Computed values

Compound & Symmetry & Theory & Remark & Volume [Å³ per atom] \\
\hline
In4Sn & C2/m & PET-OMAD-S (machine-learned potential) & doubtful & 26 \\
PdAg$_{3}$ & I4/mmm, no. 139 & LDA & - & 16 \\